Calculated properties

With DD-RSH-CAM + a hydrogenic model with r2SCAN's band mass, we obtain for interstitial Na in GeSi3 (P-4m2) (an ordered alloy) (remark: a lower state may be missing; this method missed its lab check) an ε(+/0) − E_v of 0.87 eV and an E_c − ε(+/0) of 0.03 eV.